β-Si3N4(0001) with 6.0 NH2 and 6.0 NH per nm², reaction N-SiH2(NH2)* + NH3 → N-SiH(NH2)2* + H2 (co-reactant's ligand exchange; following N-H* + SiH2(NEt2)2 → N-SiH2(NEt2)* + HNEt2 and then N-SiH2(NEt2)* + NH3 → N-SiH2(NH2)* + HNEt2; the grafted Si is bonded to one NH of the surface), 1.50 nm² cell by RPBE//r2SCAN+rVV10 (remark: r2SCAN+rVV10 missed its lab check on barriers) → E_a (from the adsorbed state) 1.49 eV, E(TS) − E(separated reactants) 1.45 eV, reverse activation barrier E_a,r with respect to the adsorbed products 1.71 eV
hydroxylated α-Al2O3(0001), with 15.3 bridging OH per nm², reaction O-H* + (O)2GaEt* → (O)3Ga* + C2H6 (later ligand exchange; following O-H* + GaEt3 → O-GaEt2* + C2H6 and then O-H* + O-GaEt2* → (O)2GaEt* + C2H6; the grafted Ga is bonded to two O and one OH of the surface), 1.37 nm² cell by rev-vdW-DF2//r2SCAN+rVV10 (remark: r2SCAN+rVV10 missed its lab check on barriers) → activation energy 1.53 eV, reverse activation barrier E_a,r with respect to the adsorbed products 1.22 eV
LiF (100), ligand transfer F* + AlH(CH3)2 → H* + AlF(CH3)2, which hands H to a top Li atom (originally bonded to 5 F), 1.18 nm² cell by r2SCAN+rVV10 (remark: this method missed its lab check on barriers; no saddle was found; the ligand ends on another atom) → intrinsic activation energy (relative to the adsorbed reactant) 2.07 eV
clean GaAs(110), reaction H2S → SH* + H* (dissociative adsorption), 1.35 nm² cell by ωB97M-V//r2SCAN+rVV10 (remark: r2SCAN+rVV10 missed its lab check on barriers) → activation barrier from the adsorbed state 1.18 eV, apparent barrier referenced to separated reactants 0.43 eV, reverse activation energy 1.36 eV
(100) surface of Si₀.₅Ge₀.₅ in the 2×1 reconstruction with one Cl at each end of every dimer, etch step (*Ge)(*Si)GeCl2 → the surface without it + GeCl2(g) (GeCl2 leaving; once the site has reacted with 1 HCl), at the Ge that starts bonded to Cl at 2.17, Cl at 2.18, Si at 2.41 and Ge at 2.45 Å, whose 2.41 Å bond breaks, whose 2.45 Å bond breaks, 1.22 nm² cell by rev-vdW-DF2//r2SCAN+rVV10 (remark: r2SCAN+rVV10 missed its lab check on barriers; includes the strain of a crowded layer; one random arrangement of the alloy) → energy barrier 1.09 eV, energy barrier for the reverse reaction, starting from an intermediate 0.71 eV, effective barrier (largest energy rise from an earlier to a later state along the pathway, including desorption) 1.31 eV
H-covered InN(000-1), reaction GaCH3(g) + H* → GaH(CH3)* (insertion in a surface bond) at a surface N atom, H on three top atoms in four, 1.30 nm² cell by rev-vdW-DF2//r2SCAN+rVV10 (remark: not checked against measurements) → activation barrier from the adsorbed state 1.24 eV, apparent barrier referenced to separated reactants -0.16 eV, reverse activation energy 0.93 eV
GaF3(01-12) at its fivefold site, ligand transfer F* + SiCl4 → Cl* + SiFCl3, which hands Cl to a top Ga atom (originally bonded to 5 F; already with 2 Cl in place of as many F), 2.01 nm² cell by rev-vdW-DF2//r2SCAN+rVV10 (remark: r2SCAN+rVV10 missed its lab check on barriers; a higher saddle may lie on the way; other bonds change too) → E_act relative to an intermediate state 0.58 eV, energy of the TS referenced to the separated reactants 0.02 eV, reverse barrier height referenced to the adsorbed products 0.79 eV, overall activation energy with desorption included, taken as the largest climb from any state to a later one 0.58 eV
H-terminated (111) face of diamond, reaction NH2(g) + H* → NH3(g) (abstraction by a radical) at a surface C atom, 0.88 nm² cell by HSE06-D3(BJ)//r2SCAN+rVV10 with a CCSD(T) cluster correction (remark: r2SCAN+rVV10 missed its lab check on barriers) → activation barrier from the adsorbed state 0.36 eV, apparent barrier referenced to separated reactants 0.25 eV, E_b,rev referenced to the adsorbed products 0.74 eV, overall reaction barrier, maximum energy rise from any state to a subsequent state, including product desorption 0.36 eV
HfF₄ (100), ligand transfer F* + BCl3 → Cl* + BFCl2, which hands Cl to a top Hf atom (originally bonded to 6 F; already with 2 Cl in place of as many F), 1.52 nm² cell by ωB97M-V//r2SCAN+rVV10 (remark: r2SCAN+rVV10 missed its lab check on barriers; other bonds change too) → intrinsic activation energy (relative to the adsorbed reactant) 0.49 eV, energy of the TS referenced to the separated reactants 0.16 eV, reverse barrier height referenced to the adsorbed products 0.78 eV, overall activation energy with desorption included, taken as the largest climb from any state to a later one 0.71 eV
clean (001) surface of germanium with 2×1 periodicity, reaction GeH3CH3(g) → GeH2CH3* + H* (dissociative adsorption) at the two atoms of one dimer (bare Ge and bare Ge), 2.56 nm² cell by rev-vdW-DF2//r2SCAN+rVV10 (remark: r2SCAN+rVV10 missed its lab check on barriers) → activation barrier from the adsorbed state 0.69 eV, apparent barrier referenced to separated reactants 0.24 eV, reverse activation energy 1.62 eV, overall barrier height, largest energy difference between any state and a later, higher one 0.69 eV
amorphous SiO2 with 1.4 free OH per nm², etch step (*O)2SiF2 + HF(g) + NH3(g) → (*O)SiF3 + *OH + NH3(g) (HF breaking the Si-O back bond, with NH3 as the proton's relay; once the site has reacted with 1 HF), at the Si that starts bonded to F at 1.58, F at 1.58, O at 1.59 and O at 1.61 Å, whose 1.59 Å bond breaks, 1.45 nm² cell by r2SCAN+rVV10 (remark: this method missed its lab check on barriers; a barrierless path may exist; one patch of a glass that a learned potential made; one site of one small amorphous model; other bonds change too; the saddle may be that of another motion; the surface is metastable, as it has a lower form) → barrier from an intermediate, ΔE_a 0.76 eV, ΔE‡ measured from the separated reactants -0.97 eV
hydroxylated beta-Ga₂O₃ (010) surface with 5.8 terminal and 5.8 bridging OH groups per square nanometre, reaction O-Sn(iPr)(NMe2)2* + H2O → O-Sn(iPr)(NMe2)(OH)* + HNMe2 (co-reactant's ligand exchange; following O-H* + Sn(iPr)(NMe2)3 → O-Sn(iPr)(NMe2)2* + HNMe2; the grafted Sn is bonded to one O and two OH of the surface), 1.37 nm² cell by RPBE//r2SCAN+rVV10 (remark: r2SCAN+rVV10 missed its lab check on barriers; a barrierless path may exist; a higher saddle may lie on the way; the barrier may be largely the molecule's release from another site; the reference surface relaxed to a lower form) → activation barrier from the adsorbed state 0.06 eV, apparent barrier referenced to separated reactants -0.14 eV, E_b,rev referenced to the adsorbed products 0.35 eV